Q: What does LAK on r2SCAN geometries give for an O atom (bonded to 2 In, 1 Ga and 1 Zn; 2.96 Å from the defect) at interstitial H (charge -1; as a hydroxyl; nearest metals Ga at 2.3 Å, In at 2.4 Å, Ga at 2.6 Å, Zn at 2.6 Å and In at 2.6 Å) in In-Ga-Zn oxide (amorphous, 1:2:1 metal atomic ratio) (remark: such values missed their lab check; a learned potential made the glass; metals trap two of the electrons, and in HSE06 such forms are almost never as stable as charge +1; includes a lasting rearrangement of the glass)?
A: The ¹⁷O C_Q is 2.21 MHz.

Q: What does r²SCAN give for an O atom (bonded to 1 In and 2 Ga; 3.20 Å from the defect) at an O vacancy (charge 0; the missing O was bonded to 1 In and 3 Zn; nearest metals Zn at 1.6 Å, Zn at 1.8 Å, In at 1.9 Å, Zn at 2.5 Å and Ga at 3.3 Å) in InGaZnO₄ (amorphous) (remark: such values missed their lab check; a learned potential made the glass)?
A: The ¹⁷O C_Q is 4.34 MHz and the quadrupolar asymmetry parameter ηQ is 0.40.

Task: estimate the HSE06 on r2SCAN geometries result for an O atom (bonded to 4 In; 3.99 Å from the defect) at interstitial H (charge +1; as a hydroxyl; nearest metals Ga at 2.4 Å, In at 2.6 Å, In at 2.6 Å, Zn at 2.7 Å and In at 2.8 Å) in In-Ga-Zn oxide (amorphous, 3:1:2 metal atomic ratio) (remark: such values missed their lab check; a learned potential made the glass).
Answer: ¹⁷O C_Q 3.56 MHz

Task: estimate the r²SCAN result for an O atom (neighbours Ga at 1.82 Å (which has 4 O), Zn at 1.89 Å (4 O), In at 2.10 Å (5 O); 2.66 Å from the defect) at interstitial H (charge -1; as H on metal; nearest metals Zn at 1.8 Å, In at 1.9 Å, Ga at 2.7 Å, In at 3.2 Å and Ga at 3.2 Å) in In-Ga-Zn oxide (amorphous, 1:3:2 metal atomic ratio) (remark: such values missed their lab check; a learned potential made the glass; usually not the lowest form at this charge).
Answer: ¹⁷O C_Q 5.30 MHz and quadrupolar asymmetry parameter ηQ 0.55

Task: estimate the r²SCAN result for an O atom (bonded to 1 Ga and 3 Zn; 2.92 Å from the defect) at interstitial H (charge +1; as a hydroxyl; nearest metals Zn at 2.5 Å, Zn at 2.7 Å, In at 2.7 Å, Zn at 2.7 Å and Ga at 2.8 Å) in In-Ga-Zn oxide (amorphous, 1:3:6 metal atomic ratio) (remark: such values missed their lab check; a learned potential made the glass; includes a lasting rearrangement of the glass).
Answer: ¹⁷O C_Q -2.52 MHz and quadrupolar asymmetry parameter ηQ 0.68

Task: estimate the r²SCAN result for an O atom (bonded to 3 Ga; 2.40 Å from the defect) (the lower in coupling of 2 such) at an O vacancy holding two H (charge 0; as two H on metals; the missing O was bonded to 4 Ga; nearest metals Ga at 1.8 Å, Ga at 2.1 Å, Ga at 2.2 Å, Ga at 2.3 Å and Ga at 3.2 Å) in Ga₂O₃ (amorphous) (remark: such values missed their lab check; a learned potential made the glass).
Answer: ¹⁷O C_Q -4.69 MHz and quadrupolar asymmetry parameter ηQ 0.87

Q: What does LAK on r2SCAN geometries give for an O atom (bonded to 3 In; 2.91 Å from the defect) at an O vacancy (charge +2; the missing O was bonded to 4 In; nearest metals In at 2.3 Å, In at 2.5 Å, In at 2.6 Å, In at 2.7 Å and Zn at 3.2 Å) in amorphous In-Zn oxide (In:Zn = 5:1) (remark: such values missed their lab check; a learned potential made the glass)?
A: The ¹⁷O C_Q is 4.29 MHz.

Task: estimate the HSE06 on r2SCAN geometries result for an O atom (bonded to 2 In and 2 Zn; 3.60 Å from the defect) at an O vacancy (charge +2; the missing O was bonded to 1 In and 3 Zn; nearest metals Zn at 1.9 Å, Zn at 2.1 Å, In at 2.2 Å, Zn at 2.5 Å and Zn at 3.6 Å) in In-Ga-Zn oxide (amorphous, 1:1:4 metal atomic ratio) (remark: such values missed their lab check; a learned potential made the glass; the sign means little, as η is near 1).
Answer: ¹⁷O C_Q 1.97 MHz